First-principles data

HfZrO4 (Pc), C on O's site next to Sr on Hf's site, polar orthorhombic phase, Hf and Zr in alternate (001) planes, charge 0, at a 3-fold site of O, C1 symmetry, local vibrational mode: the only one by PBEsol at r2SCAN's lattice (remark: its lab check passed, but had no case like this; the structure may be metastable in r2SCAN) => harmonic wavenumber 941 cm⁻¹